Computed values

DFT-LDA predicts that a neutral Ge vacancy (site 1 of 4) in GeSiC in P1 (48-atom cell, from the pure elements) (remark: doubtful: it includes the strain energy of another functional's geometry) has a formation energy of -0.2 eV.